According to PET-OMat-S (machine-learned potential), Au2Pt9Mn in P4/mmm, tetragonal has an elastic stiffness c44 of 57.09 GPa, a VRH Poisson's ratio of 0.396, a longitudinal acoustic velocity (polycrystalline average) of 3.609 km/s, a polycrystalline shear wave velocity of 1.499 km/s and an elastic Debye temperature θD of 201.2 K. According to MACE-MPA-0 (machine-learned potential), Ni6SnCo in P4/mmm, tetragonal has an elastic stiffness c44 of 111.1 GPa, a VRH Poisson's ratio of 0.300, a longitudinal acoustic velocity (polycrystalline average) of 5.726 km/s, a polycrystalline shear wave velocity of 3.058 km/s and an elastic Debye temperature θD of 445.3 K. At the PET-OMat-S (machine-learned potential) level, MnFe11Co4Pd2Ni2 in I4mm shows an elastic stiffness c44 of 105.6 GPa, a VRH Poisson's ratio of 0.324, a longitudinal acoustic velocity (polycrystalline average) of 5.322 km/s, a polycrystalline shear wave velocity of 2.717 km/s and an elastic Debye temperature θD of 396.2 K. At the MACE-MPA-0 (machine-learned potential) level, Fe3Si2 in R-3m, rhombohedral shows an elastic stiffness c44 of 65.95 GPa, a VRH Poisson's ratio of 0.280, a longitudinal acoustic velocity (polycrystalline average) of 6.333 km/s, a polycrystalline shear wave velocity of 3.503 km/s and an elastic Debye temperature θD of 503.0 K. According to MACE-MPA-0 (machine-learned potential), MgCdSe2 in P-4m2 has an elastic stiffness c44 of 22.30 GPa, a VRH Poisson's ratio of 0.339, a longitudinal acoustic velocity (polycrystalline average) of 3.839 km/s, a polycrystalline shear wave velocity of 1.893 km/s and an elastic Debye temperature θD of 206.8 K. According to SevenNet-0 (machine-learned potential), Ta6AlGa in P-4m2 has an elastic stiffness c44 of 44.98 GPa, a VRH Poisson's ratio of 0.385, a longitudinal acoustic velocity (polycrystalline average) of 4.225 km/s, a polycrystalline shear wave velocity of 1.824 km/s and an elastic Debye temperature θD of 236.1 K. According to r²SCAN, LaFe2Sn in P63/mmc (remark: doubtful) has an elastic stiffness c44 of 23.05 GPa, an orbital contribution to the magnetic moment of the most magnetic element of 0.072 μB, a VRH Poisson's ratio of 0.310, a longitudinal acoustic velocity (polycrystalline average) of 4.060 km/s, a polycrystalline shear wave velocity of 2.130 km/s and an elastic Debye temperature θD of 252.5 K. At the r²SCAN level, Al3Rh2Fe in P4/mmm, tetragonal shows an elastic stiffness c44 of 132.8 GPa, a VRH Poisson's ratio of 0.243, a longitudinal acoustic velocity (polycrystalline average) of 7.154 km/s, a polycrystalline shear wave velocity of 4.167 km/s and an elastic Debye temperature θD of 591.5 K.